Computed values

CoMn [No. 156], +2.4% (10-10) biaxial strain
functional: r2SCAN-L
net spin moment: 0.85 μ_B/atom

PrLi2In [Fm-3m]
functional: PBEsol
net spin moment: 0.55 μ_B/atom

Co5Ag3 [Pmm2]
functional: revTPSS
net spin moment: 1.14 μ_B/atom

Fe2CoMn3 [No. 10], -0.5% (010) biaxial strain
functional: PBEsol
net spin moment: 0.00 μ_B/atom

CeCu2Pb2 [No. 139]
functional: PBEsol+SOC
net spin moment: 0.16 μ_B/atom

TiNbF6 [No. 225]
functional: LDA
remark: doubtful
net spin moment: 0.37 μ_B/atom

TiRhCoCu [No. 216]
functional: r2SCAN-L
net spin moment: 0.14 μ_B/atom

MgFeIr [No. 74], ↑↑ spin arrangement
functional: PBEsol
net spin moment: 0.70 μ_B/atom